Simulation summary

The (11-20) surface of Nb3V4Sn2 in P-3m1 (9.0 Å film) was studied in DFT (LDA) (remark: doubtful: it includes the strain energy of another functional's geometry), where its specific surface energy equals 2.32 J m⁻².